At the r2SCAN level, H_i in a-Ga-Zn-O (Ga:Zn = 1:1) (q = -1, O–H group with O–Ga = 1.99 Å, O–Zn = 1.99, 2.19 Å, H···O = 1.72 Å to the next O) (remark: a learned potential made the glass; this method's wavenumbers just missed their lab check) shows a harmonic O-H stretch wavenumber of 3326 cm-1, a O-H bond length of 0.984 Å and a Bader charge of H of 0.61 e. At the r2SCAN level, H_i in a-In-Ga-O (In:Ga = 2:1) (in charge state +1, bonded as H–O(In)2 with O–In distances 2.14, 2.15 Å, next O 2.05 Å from H) (remark: a learned potential made the glass; this method's wavenumbers just missed their lab check) shows a harmonic O-H stretch wavenumber of 3538 cm-1, a O-H bond length of 0.976 Å and a Bader charge of H of 0.60 e. According to r2SCAN, H_i in a-In-Zn-O (In:Zn = 2:1) (-1 charge, hydroxyl H on an O linked to In at 2.27, 2.31, 2.32 Å, next O at 1.78 Å from H) (remark: a learned potential made the glass; this method's wavenumbers just missed their lab check) has a harmonic O-H stretch wavenumber of 3342 cm-1, a O-H bond length of 0.983 Å and a Bader charge of H of 0.59 e. At the r2SCAN level, interstitial H in a-InGaZnO4 at a reduced density of 5.53 g/cm³ (charge +1, hydroxyl O bonded to In at 2.19 and 2.20 Å and Zn at 2.27 Å, next O at 2.11 Å from H) (remark: a learned potential made the glass; this method's wavenumbers just missed their lab check) shows a harmonic O-H stretch wavenumber of 3461 cm-1, a O-H bond length of 0.981 Å and a Bader charge of H of 0.60 e. According to r2SCAN, interstitial H in amorphous In-Zn oxide (In:Zn = 5:1) (charge -1, as a hydroxyl whose O is bonded to Zn at 2.17 Å, In at 2.20 Å, In at 2.34 Å, with the next O 1.53 Å from H) (remark: a learned potential made the glass; this method's wavenumbers just missed their lab check) has a harmonic O-H stretch wavenumber of 2815 cm-1, a O-H bond length of 1.009 Å and a Bader charge of H of 0.61 e. At the r2SCAN level, H interstitial in amorphous In-Ga-Zn-O (In:Ga:Zn = 1:3:2) (charge state +1, OH group bound to Ga (1.83 Å) and Zn (1.92 Å) through O, H···O distance to the next O 1.82 Å) (remark: a learned potential made the glass; this method's wavenumbers just missed their lab check) shows a harmonic O-H stretch wavenumber of 3393 cm-1, a O-H bond length of 0.981 Å and a Bader charge of H of 0.63 e. At the r2SCAN level, interstitial H in amorphous In-Ga-Zn oxide (In:Ga:Zn = 1:4:1) (charge +1, as a hydroxyl whose O is bonded to Ga at 1.97 Å, In at 2.15 Å, Zn at 2.21 Å, with the next O 1.74 Å from H) (remark: a learned potential made the glass; this method's wavenumbers just missed their lab check) shows a harmonic O-H stretch wavenumber of 3112 cm-1, a O-H bond length of 0.997 Å and a Bader charge of H of 0.63 e. At the r2SCAN level, H interstitial in amorphous In-Sn-Zn-O (In:Sn:Zn = 3:1:2) (q = -1, O–H group with O–Zn = 2.04 Å, O–In = 2.17, 2.27 Å, H···O = 1.56 Å to the next O) (remark: a learned potential made the glass; this method's wavenumbers just missed their lab check) shows a harmonic O-H stretch wavenumber of 2712 cm-1, a O-H bond length of 1.016 Å and a Bader charge of H of 0.61 e. According to r2SCAN, interstitial H in amorphous In-Ga-Zn oxide (In:Ga:Zn = 10:1:1) (charge -1, as a hydroxyl whose O is bonded to In at 2.20 Å, Zn at 2.30 Å, In at 2.37 Å, with the next O 2.02 Å from H) (remark: a learned potential made the glass; this method's wavenumbers just missed their lab check) has a harmonic O-H stretch wavenumber of 3527 cm-1, a O-H bond length of 0.976 Å and a Bader charge of H of 0.59 e. According to r2SCAN, interstitial H in amorphous In-Ga-Sn-Zn oxide (In:Ga:Sn:Zn = 2:1:1:2) (charge +1, hydroxyl O bonded to Zn at 2.03 and 2.08 Å and Sn at 2.23 Å, next O at 2.29 Å from H) (remark: a learned potential made the glass; this method's wavenumbers just missed their lab check) has a harmonic O-H stretch wavenumber of 3627 cm-1, a O-H bond length of 0.972 Å and a Bader charge of H of 0.59 e. At the r2SCAN level, H_i in a-In-Zn-O (In:Zn = 1:2) (charge +1, hydroxyl O bonded to Zn at 1.92 and 2.02 Å and In at 2.34 Å, next O at 1.48 Å from H) (remark: a learned potential made the glass; this method's wavenumbers just missed their lab check) shows a harmonic O-H stretch wavenumber of 2452 cm-1, a O-H bond length of 1.031 Å and a Bader charge of H of 0.62 e. According to r2SCAN, interstitial H in amorphous In-Ga-Zn oxide (In:Ga:Zn = 1:1:4) (charge +1, as a hydroxyl whose O is bonded to Zn at 2.03 Å, Zn at 2.06 Å, In at 2.33 Å, with the next O 1.7 Å from H) (remark: a learned potential made the glass; this method's wavenumbers just missed their lab check) has a harmonic O-H stretch wavenumber of 3078 cm-1, a O-H bond length of 0.997 Å and a Bader charge of H of 0.60 e. According to r2SCAN, H_i in a-Ga-Zn-O (Ga:Zn = 1:5) (+1 charge, hydroxyl H on an O linked to Zn at 1.94, 2.08, 2.12 Å, next O at 2.48 Å from H) (remark: a learned potential made the glass; this method's wavenumbers just missed their lab check) has a harmonic O-H stretch wavenumber of 3706 cm-1, a O-H bond length of 0.967 Å and a Bader charge of H of 0.57 e. At the r2SCAN level, interstitial H in amorphous Ga2O3 (charge -1, as a hydroxyl whose O is bonded to Ga at 1.96 Å, Ga at 1.97 Å, Ga at 2.33 Å, with the next O 2.57 Å from H) (remark: a learned potential made the glass; this method's wavenumbers just missed their lab check) shows a harmonic O-H stretch wavenumber of 3740 cm-1, a O-H bond length of 0.966 Å and a Bader charge of H of 0.61 e. According to r2SCAN, H_i in a-In-Ga-O (In:Ga = 1:1) (q = -1, O–H group with O–Ga = 1.92 Å, O–In = 2.21, 2.65 Å, H···O = 1.54 Å to the next O) (remark: a learned potential made the glass; this method's wavenumbers just missed their lab check) has a harmonic O-H stretch wavenumber of 2748 cm-1, a O-H bond length of 1.013 Å and a Bader charge of H of 0.61 e. According to r2SCAN, H interstitial in amorphous In-Ga-Zn-O (In:Ga:Zn = 2:1:1) (q = -1, O–H group with O–Zn = 1.99 Å, O–In = 2.23, 2.35 Å, H···O = 2.46 Å to the next O) (remark: a learned potential made the glass; this method's wavenumbers just missed their lab check) has a harmonic O-H stretch wavenumber of 3678 cm-1, a O-H bond length of 0.969 Å and a Bader charge of H of 0.56 e. According to r2SCAN, H interstitial in amorphous In-Ga-Zn-O (In:Ga:Zn = 2:3:1) (charge +1, hydroxyl O bonded to Ga at 2.02 and 2.06 Å and Zn at 2.06 Å, next O at 1.95 Å from H) (remark: a learned potential made the glass; this method's wavenumbers just missed their lab check) has a harmonic O-H stretch wavenumber of 3387 cm-1, a O-H bond length of 0.985 Å and a Bader charge of H of 0.63 e. According to r2SCAN, H_i in a-Ga-Zn-O (Ga:Zn = 1:2) (+1 charge, hydroxyl H on an O linked to Zn at 1.97, 2.01, 2.05 Å, next O at 1.97 Å from H) (remark: a learned potential made the glass; this method's wavenumbers just missed their lab check) has a harmonic O-H stretch wavenumber of 3446 cm-1, a O-H bond length of 0.980 Å and a Bader charge of H of 0.60 e. At the r2SCAN level, interstitial H in amorphous In-Sn oxide (In:Sn = 9:1) (charge +1, as a hydroxyl whose O is bonded to In at 2.18 Å, In at 2.19 Å, In at 2.21 Å, with the next O 1.47 Å from H) (remark: a learned potential made the glass; this method's wavenumbers just missed their lab check) shows a harmonic O-H stretch wavenumber of 2526 cm-1, a O-H bond length of 1.022 Å and a Bader charge of H of 0.61 e. According to r2SCAN, interstitial H in amorphous In-Ga-Zn oxide (In:Ga:Zn = 4:1:1) (charge -1, as a hydroxyl whose O is bonded to Ga at 1.91 Å, In at 2.28 Å, In at 2.61 Å, with the next O 2.46 Å from H) (remark: a learned potential made the glass; this method's wavenumbers just missed their lab check) has a harmonic O-H stretch wavenumber of 3668 cm-1, a O-H bond length of 0.970 Å and a Bader charge of H of 0.56 e. At the r2SCAN level, H interstitial in amorphous In-Ga-Zn-O (In:Ga:Zn = 2:1:3) (q = -1, O–H group with O–Ga = 1.94 Å, O–Zn = 2.03, 2.28 Å, H···O = 1.79 Å to the next O) (remark: a learned potential made the glass; this method's wavenumbers just missed their lab check) shows a harmonic O-H stretch wavenumber of 3290 cm-1, a O-H bond length of 0.986 Å and a Bader charge of H of 0.61 e. According to r2SCAN, H_i in a-In-Zn-O (In:Zn = 1:3) (+1 charge, hydroxyl H on an O linked to Zn at 1.96, 2.03, 2.12 Å, next O at 1.64 Å from H) (remark: a learned potential made the glass; this method's wavenumbers just missed their lab check) has a harmonic O-H stretch wavenumber of 2834 cm-1, a O-H bond length of 1.011 Å and a Bader charge of H of 0.63 e. According to r2SCAN, H interstitial in amorphous In-Ga-Zn-O (In:Ga:Zn = 1:2:1) (q = -1, O–H group with O–Ga = 1.86 Å, O–In = 2.14, 2.61 Å, H···O = 1.55 Å to the next O) (remark: a learned potential made the glass; this method's wavenumbers just missed their lab check) has a harmonic O-H stretch wavenumber of 2882 cm-1, a O-H bond length of 1.006 Å and a Bader charge of H of 0.62 e. According to r2SCAN, H_i in a-Ga-Zn-O (Ga:Zn = 2:1) (-1 charge, hydroxyl H on an O linked to Zn at 1.95, 2.04, 2.08 Å, next O at 1.71 Å from H) (remark: a learned potential made the glass; this method's wavenumbers just missed their lab check) has a harmonic O-H stretch wavenumber of 3133 cm-1, a O-H bond length of 0.995 Å and a Bader charge of H of 0.63 e. At the r2SCAN level, H_i in a-In-Ga-O (In:Ga = 1:2) (charge state -1, OH group bound to Ga (1.85 Å) and In (2.25 Å) through O, H···O distance to the next O 1.99 Å) (remark: a learned potential made the glass; this method's wavenumbers just missed their lab check) shows a harmonic O-H stretch wavenumber of 3569 cm-1, a O-H bond length of 0.973 Å and a Bader charge of H of 0.61 e. At the r2SCAN level, H interstitial in amorphous In-Ga-Zn-O (In:Ga:Zn = 2:2:1) (q = -1, O–H group with O–Ga = 2.01 Å, O–In = 2.21, 2.46 Å, H···O = 2.1 Å to the next O) (remark: a learned potential made the glass; this method's wavenumbers just missed their lab check) shows a harmonic O-H stretch wavenumber of 3613 cm-1, a O-H bond length of 0.971 Å and a Bader charge of H of 0.60 e. At the r2SCAN level, H_i in a-In-Ga-O (In:Ga = 3:1) (q = +1, O–H group with O–Ga = 1.92 Å, O–In = 2.14, 2.25 Å, H···O = 1.5 Å to the next O) (remark: a learned potential made the glass; this method's wavenumbers just missed their lab check) shows a harmonic O-H stretch wavenumber of 2591 cm-1, a O-H bond length of 1.021 Å and a Bader charge of H of 0.62 e. According to r2SCAN, H interstitial in amorphous In-Ga-Zn-O (In:Ga:Zn = 5:1:3) (charge -1, hydroxyl O bonded to Zn at 2.04 and 2.04 Å and In at 2.26 Å, next O at 1.81 Å from H) (remark: a learned potential made the glass; this method's wavenumbers just missed their lab check) has a harmonic O-H stretch wavenumber of 3447 cm-1, a O-H bond length of 0.978 Å and a Bader charge of H of 0.60 e. At the r2SCAN level, interstitial H in amorphous In-Ga-Zn oxide (In:Ga:Zn = 5:1:6) (charge -1, as a hydroxyl whose O is bonded to Zn at 1.98 Å, Zn at 2.15 Å, In at 2.16 Å, with the next O 1.76 Å from H) (remark: a learned potential made the glass; this method's wavenumbers just missed their lab check) shows a harmonic O-H stretch wavenumber of 3417 cm-1, a O-H bond length of 0.979 Å and a Bader charge of H of 0.59 e. At the r2SCAN level, H_i in a-In-Ga-O (In:Ga = 1:5) (charge -1, as a hydroxyl whose O is bonded to Ga at 1.83 Å, with the next O 1.76 Å from H) (remark: a learned potential made the glass; this method's wavenumbers just missed their lab check) shows a harmonic O-H stretch wavenumber of 3324 cm-1, a O-H bond length of 0.983 Å and a Bader charge of H of 0.59 e. At the r2SCAN level, H interstitial in amorphous In-Ga-Zn-O (In:Ga:Zn = 3:1:1) (q = +1, O–H group with O–Ga = 2.16 Å, O–In = 2.22, 2.36 Å, H···O = 2.17 Å to the next O) (remark: a learned potential made the glass; this method's wavenumbers just missed their lab check) shows a harmonic O-H stretch wavenumber of 3682 cm-1, a O-H bond length of 0.970 Å and a Bader charge of H of 0.57 e. According to r2SCAN, hydrogen interstitial (H_i) in amorphous In2O3 (-1 charge, hydroxyl H on an O linked to In at 2.20, 2.50, 2.52 Å, next O at 1.65 Å from H) (remark: a learned potential made the glass; this method's wavenumbers just missed their lab check) has a harmonic O-H stretch wavenumber of 3139 cm-1, a O-H bond length of 0.993 Å and a Bader charge of H of 0.59 e.